r2SCAN+D4 predicts that Ga8Te2SeS5 in P3m1 (remark: doubtful: it includes the strain energy of another functional's geometry) has an alloy formation enthalpy from the P3m1 parent compounds Ga4TeSe3 and Ga4TeS3 of 3.009 meV atom⁻¹.